compound	space group	system	theory	remark	result	experiment
Si0.5Ge0.5(100)-(2×1), with one H on each dimer atom	-	etch step (*Ge)2(*SiH)GeH + HCl(g) → (*Ge)2(*SiH)GeCl + H2(g) (HCl replacing H), 1.22 nm² cell	ωB97M-V//r²SCAN+rVV10 with a CCSD(T) cluster correction	not checked against measurements; one random arrangement of the alloy	adsorption energy of the unreacted molecule (negative = exothermic) -0.21 eV; energy of reaction between the separated reactants and the separated products -0.59 eV; ΔE_rxn (separated reactants → adsorbed products, before desorption) -0.65 eV; E_des of the gaseous product 0.05 eV	-
amorphous Si46N32C26H28 (SiCN:H, [H] = 21 at.%)	-	one N2 molecule, lowest-energy solute site in one amorphous cell, centred 2.57 Å from the nearest atom of the solute-free host, minimum solute–host separation r(N–H) = 2.60 Å	PBE0-D3(BJ) on r²SCAN+rVV10 geometries	not checked against measurements; the glass is a bond-switching model; for the intact gas, which may also react with the glass	incorporation energy relative to the isolated gas species (negative if bound) -0.29 eV	-
AlRu	Pm-3m	uniaxial strain ⊥ (111), zero transverse strain	RPBE	not checked against measurements; in r2SCAN an instability sets in before the peak	ideal strength under uniaxial strain (first maximum of the true stress) 28.3 GPa; engineering strain corresponding to the ideal tensile strength 33 %	-
low-density a-InGaZnO4 model with ρ = 5.53 g·cm⁻³	-	O atom (bonded to 2 In and 2 Zn; 3.33 Å from the defect) at an O vacancy holding two H (charge +2; as one H on metal and a hydroxyl; the missing O was bonded to 1 In, 1 Ga and 1 Zn; nearest metals Zn at 1.9 Å, In at 2.1 Å, Ga at 2.7 Å, Zn at 3.4 Å and Zn at 3.4 Å)	DFT-r2SCAN	not checked against measurements; a learned potential made the glass; without the cell's charged background, about 0.2 eV higher per unit of positive charge; with the core hole its sign may differ	initial-state O 1s core-level binding energy shift relative to the O average in the defect-free film 0.22 eV; initial-state ΔBE(O 1s) vs. the same atom without the defect 0.37 eV	-
CHF3 on an unpassivated rutile TiO2(110) surface	-	intact molecule, surface coverage 0.87 nm^-2	RPBE-D3//r²SCAN+rVV10	not checked against measurements; depends on the slab's thickness	adsorption energy, negative when adsorption is favourable -0.34 eV	-
gallium-doped ZrO2 in the polar Pca2_1 phase, Ga on 6.25% of cation sites with compensating V_O on 1.56% of O sites	-	no applied stress, Zr30Ga2O63 quasirandom supercell (one configuration), homogeneous reversal via polar-spacer layer interchange	DFT-r2SCAN	not checked against measurements	polarisation switching barrier 26.9 meV per formula unit; relative energy of the reversed state (initial state = 0, dopants not redistributed) 20.8 meV per formula unit; spontaneous polarization P_s (half the switched charge along c) 40.9 μC/cm²	-
pre-reactive complex in the gas-phase insertion reaction of Al(CH3)2Cl with SiF2 to give Al(SiF2CH3)(CH3)Cl	-	spin multiplicity 1	ωB97M-V//ωB97X-D3(BJ)	not checked against measurements	enthalpy change from the free reactants at 298 K -78.3 kJ mol⁻¹	-
θ-TaN	-	Cr_Ta	DFT-r2SCAN	not checked against measurements	minimum principal component of the elastic dipole tensor (positive = expansive) -14.1 eV; median of the three elastic dipole tensor eigenvalues (positive when the crystal tends to expand) -9.0 eV; largest eigenvalue of the defect force-dipole tensor (positive when the defect expands the lattice) -9.0 eV	-
amorphous Ga2O3 (a-Ga2O3)	-	O vacancy holding one H (charge 0; as H on metal; the missing O was bonded to 3 Ga; nearest metals Ga at 1.4 Å, Ga at 1.8 Å, Ga at 2.6 Å, Ga at 3.4 Å and Ga at 3.5 Å)	HSE06 on r²SCAN geometries	not checked against measurements; a learned potential made the glass; this form is never the stable one in HSE06	root-mean-square width of the entire electron spin resonance spectrum arising from indium, gallium and hydrogen hyperfine interactions 88.7 mT; standard deviation of the complete electron paramagnetic resonance line shape from hyperfine coupling to all indium, gallium and hydrogen nuclei but the single largest contributor 14.2 mT; spin PR (fraction of the ~180-atom supercell) 0.031	-
3C-SiC	F-43m	Hf_C	DFT-HSE06	a charge may not be stable	most positive stable charge state 4 e	-
ZrN(100)-supported Ir_5 cluster (bare support)	-	most stable configuration found, no reaction with the surface	RPBE	the same calculation in r2SCAN+rVV10 missed its lab check; the program warned about an electronic state	cluster binding energy per atom vs. separated adatoms on the surface (positive = bound) 0.70 eV; detachment energy of one atom to an isolated adatom 0.72 eV; energy per atom relative to the bulk metal 1.00 eV; cluster binding energy per atom with respect to atoms in vacuum (> 0 if bound) 5.53 eV; binding energy relative to separate adsorbed clusters of 3 and 2 atoms (positive if bound) 1.24 eV	-
hydrogenated a-Si containing 10 atomic percent hydrogen (represented by H12Si108)	-	one NH3 molecule, lowest-energy site in one cell, centered 2.73 Å from the nearest atom of the pristine glass, shortest H–H contact 1.85 Å	r²SCAN on r²SCAN+rVV10 geometries	not checked against measurements; a learned potential made the glass; bonds of the glass change	incorporation energy relative to the isolated gas species (negative if bound) -1.00 eV	-
Ag at the Σ5 (001) twist grain boundary in bcc Mo	-	one solute atom per 0.99 nm²	DFT-PBEsol	the same calculation in r2SCAN missed its lab check	impurity segregation energy from substitutional solution in bulk molybdenum, energetically most favourable site (negative if bound) -0.87 eV	-
2H-MoS2	P63/mmc	O on S's site next to interstitial H, 2H polytype, at the measured lattice, charge +1, C3v symmetry, local vibrational mode: the 3rd highest of 3	RPBE	-	ν_harm 497 cm-1	-
C2 dissociation (C2* → 2 C*) on the mixed Ni/Si termination of NiSi(111)	-	-	harmonic transition-state theory on optB88-vdW//rev-vdW-DF2	the same calculation in rev-vdW-DF2 missed its lab check on barriers	log10 k_fwd (s⁻¹) at 200 °C -6.8; log10 k_fwd (s⁻¹) at 300 °C -3.3; log10 k_fwd (s⁻¹) at 400 °C -0.8	-
the reaction RhO(Me-amd)* → Rh(Me-amd)* + O* on Rh(111)	-	Me-amd: N,N'-dimethylacetamidinate	RPBE//rev-vdW-DF2	this method puts whole depositions too far uphill	reaction energy with each species adsorbed separately -0.09 eV	-
AbA-BcB-AbA-BcB-AbA-stacked 5-layer WSe2	-	stacking listed bottom to top, anions in uppercase	rev-vdW-DF2	not checked against measurements	average electrostatic potential at the atoms of layer 2 relative to those of layer 1 (layers numbered from the bottom) -40.7 mV; average electrostatic potential at the atoms of layer 3 relative to those of layer 2 (layers numbered from the bottom) 50.1 mV; average electrostatic potential at the atoms of layer 4 relative to those of layer 3 (layers numbered from the bottom) -50.1 mV; average electrostatic potential at the atoms of layer 5 relative to those of layer 4 (layers numbered from the bottom) 40.7 mV	-
reaction TiCpCl3* → Ti(cyclo[CCHCHCHCH])Cl3* + H* on Si-terminated C54-TiSi2(111)	-	-	r²SCAN+rVV10//rev-vdW-DF2	this method puts whole depositions too far uphill	reaction energy with each species adsorbed separately -0.18 eV	-
HMe-amd adsorbed on Si-terminated NiSi2(111)	-	HMe-amd: N,N'-dimethylacetamidine	detailed balance with unit sticking on optB88-vdW//rev-vdW-DF2	the same calculation in rev-vdW-DF2 missed its lab check on binding energies	base-10 logarithm of the desorption rate constant in s⁻¹ at 200 °C 3.1; base-10 logarithm of the desorption rate constant in s⁻¹ at 300 °C 5.7; base-10 logarithm of the desorption rate constant in s⁻¹ at 400 °C 7.5	-
methylated a-SiO2 representing SiOCH, with surface densities of 2.8 nm⁻² for Si-CH3 and 1.4 nm⁻² for OH	-	(cyclopentadienyl)tris(dimethylamido)hafnium adsorbed, lateral cell area 1.45 nm², under 10 Pa of gas	transition-state theory on optB88-vdW//r²SCAN+rVV10	not checked against measurements; one patch of a glass that a learned potential made; the slab may have a lower form	log10 of the equilibrium fractional coverage of the molecular (non-dissociated) precursor state at 250 °C, ignoring its reactions -4.9	-
hydroxyl-terminated α-Al2O3(0001) at a bridging OH coverage of 15.3 nm⁻²	-	surface O atom (bonded to H and 2 Al, and to Si of the adsorbate; donating 2 H bonds to O; 0.1 Å above the adsorbate-free surface's top heavy atom; one of 2 alike) beside the adsorbed product of the step O-H* + Si2Cl6 → O-Si(SiCl3)Cl2* + HCl (SiCl3 = trichlorosilyl), adsorbate coverage of 0.73 per nm²	r²SCAN ΔSCF on r²SCAN+rVV10 geometries	its lab check passed, but had no case like this; the product may have lower forms	O 1s core-electron binding energy (CEBE) from the adsorbate-free substrate's vacuum level on a scale anchored to one measured line 536.38 eV; XPS chemical shift of O 1s from the substrate component 2.14 eV; initial-state contribution to the O 1s core-level shift relative to the substrate peak 1.80 eV; final-state relaxation term in BE(O 1s) − BE(substrate O 1s) 0.34 eV	-
zinc-blende InP	-	Si_P	DD-RSH-CAM	a charge may not be stable; this method missed its lab check	charge-state transition level (+1/0) referenced to the VBM 0.18 eV; charge-state transition level (+1/0) under the CBM 1.27 eV; charge-state transition level (0/-1) referenced to the VBM 0.39 eV; charge-state transition level (0/-1) under the CBM 1.06 eV	InP (F-43m): defect level below the conduction band 7 meV, or 0.007 eV (for Si, donor), defect level above the valence band 0.03 eV (for Si, acceptor), defect level above the valence band 31 meV (for Si, acceptor, approximate, deduced from luminescence)
reaction SiI3CH3* → SiI2CH3* + I* on Si-terminated ZrSi2(021) (axes c < a < b)	-	-	harmonic transition-state theory on RPBE//rev-vdW-DF2	-	lg(k_rev/s⁻¹) at 300 °C, site-normalised, unit coverages -1.2; log10 of the fraction of gas-phase collisions with the surface that lead to reaction at 300 °C -10.0	-
amorphous Si36N22C28H54 (SiCN:H, [H] = 39 at.%)	-	reaction Si-H + H2 → Si-H + H2 of one molecule with one Si-H bond, at one 1.5 Å bond picked as typical, with the attacked Si bonded to 1 H, 1 N and 2 C, and the leaving H to 1 Si, in the product	r²SCAN+rVV10	the glass is a bond-switching model	QTAIM charge of the attacked Si center 2.83 e; net Bader charge on the reacting molecule's attacking H -0.68 e	-